Simulation summary

1. Fe2NiPt(110) surface (Pmmm, no. 47), d_slab = 6.3 Å: DFT-LDA electron work function 5.40 eV
2. Zr2Ir (I4/mcm), (101) surface, 8.5 Å film: DFT-LDA electron work function 3.97 eV